Computed values

With PET-OMat-S (machine-learned potential), we obtain for Pb3Ge5Se2Te6 (space group Cm) a bulk modulus of 28 GPa.
With PET-OMat-S (machine-learned potential), we obtain for VRu3 (space group Imm2) a bulk modulus of 273 GPa.
With MACE-MPA-0 (machine-learned potential), we obtain for MgZn3SeSTe2 (space group Cm) a bulk modulus of 47 GPa.
With PET-OMat-S (machine-learned potential), we obtain for Cu4NiAl5 (space group P4/mmm) a bulk modulus of 122 GPa.
Calculations on Ca3SbBrCl2 (space group P4/mmm) with PET-MAD-S 1.6+D3(BJ) (machine-learned potential) yield a bulk modulus of 34 GPa.
With MACE-MPA-0 (machine-learned potential), we obtain for MgLaNi2Al2 (space group P-3m1) a bulk modulus of 68 GPa.
Calculations on Pt2CuAl (space group Pmmm) with PBEsol yield a bulk modulus of 220 GPa.
Calculations on HfTi4N5 (space group I4/mmm) with PBEsol yield a bulk modulus of 289 GPa.
With PET-OMat-S (machine-learned potential), we obtain for Hg4MnSe4Te (space group I-4) a bulk modulus of 41 GPa.
With SevenNet-0 (machine-learned potential), we obtain for Zn2TiSe4 (space group I-42m) a bulk modulus of 25 GPa.
With MACE-MPA-0 (machine-learned potential), we obtain for Cu2GaFeO4 (space group P-6m2) a bulk modulus of 133 GPa.
Calculations on MnNi2As (space group P4/mmm) with PET-OMat-S (machine-learned potential) yield a bulk modulus of 110 GPa.
With PET-OMat-S (machine-learned potential), we obtain for Li2MgCoN2 (space group R3m) (remark: not the ground state) a bulk modulus of 105 GPa.
Calculations on LaAgAsF (space group P4/nmm) with PET-MAD-S 1.6 (machine-learned potential) yield a bulk modulus of 81 GPa.
Calculations on KTlHg2Sb2 (space group P-3m1) with PBEsol yield a bulk modulus of 25 GPa.
With PBEsol, we obtain for BaPt3Si (space group P4/nmm) a bulk modulus of 135 GPa.
With PBEsol, we obtain for Hf6VCrMn8 (space group I4/mmm) (remark: doubtful) a bulk modulus of 171 GPa.
Calculations on RbKNaAs (space group P63mc) (on the lattice of RbKNaSb) with SevenNet-l3i5 (machine-learned potential) yield a bulk modulus of 10 GPa.
Calculations on CuPd4Se (space group C2/m) with MACE-MPA-0 (machine-learned potential) yield a bulk modulus of 125 GPa.
Calculations on ZnAlSbS (space group R3m) with PET-OMat-S (machine-learned potential) yield a bulk modulus of 50 GPa.
With PET-OMat-S (machine-learned potential), we obtain for BeFe2Si (space group P4/mmm) a bulk modulus of 201 GPa.
Calculations on MnFe8Pd2Ni (space group Pmm2) with PET-OMat-S (machine-learned potential) yield a bulk modulus of 124 GPa.
With MACE-MPA-0 (machine-learned potential), we obtain for CsKOsO4 (space group I-4) a bulk modulus of 18 GPa.
Calculations on Cs2PdH6 (space group Fm-3m) with WC yield a bulk modulus of 13 GPa.
With SevenNet-0 (machine-learned potential), we obtain for Gd4SnPTe2 (space group P2/m) a bulk modulus of 63 GPa.
With PET-OMat-S (machine-learned potential), we obtain for Hf3Zr3GeSi2 (space group P-62m) (on the lattice of Hf3Ti3GeSi2) a bulk modulus of 198 GPa.
With PBEsol, we obtain for ZrNi7 (space group P-6m2) a bulk modulus of 203 GPa.
With r2SCAN, we obtain for Zr2PdCu (space group P4/mmm) a bulk modulus of 138 GPa.
With r2SCAN, we obtain for V4C2InSn (space group P-6m2) (on the lattice of V4C2SnGe) a bulk modulus of 204 GPa.
Calculations on Ti4N3 (space group I4/mmm) with SevenNet-0 (machine-learned potential) yield a bulk modulus of 256 GPa.
With PET-OMat-S (machine-learned potential), we obtain for TaCo2Ga (space group P4/mmm) a bulk modulus of 181 GPa.
Calculations on Ba3ZnO4 (space group R-3c) with PBEsol yield a bulk modulus of 79 GPa.